one-shot HSE06 on r2SCAN+rVV10 orbitals and geometries run on free-standing β-Ga2O3 (001) slab (C2/m phase) with 8 cation layers, clean slab, indexed to a 12.2 × 3.0 × 5.8 Å bulk cell (remark: not checked against measurements; the k-mesh can miss a band edge) finished: electron affinity (from the bulk band edge, mean of both faces) = 6.43 eV